First-principles data

r²SCAN on HSE06 geometries predicts that the nitrogen-oxygen pair (N(i)–O(i)) in 4H-SiC (4H polytype, charge +2, spin 1/2, about Cs symmetry, nucleus: C with 1 N at 1.39 Å and 3 Si at 1.85 to 1.97 Å, 1.39 Å from the atom with the most spin) (remark: in a test radical the isotropic part was over 25% off the all-electron value) has a ¹³C Fermi contact term a of -4.67 MHz and a dipolar ¹³C hyperfine coupling constant T (A∥ = a_iso + 2T) of 11.1 MHz.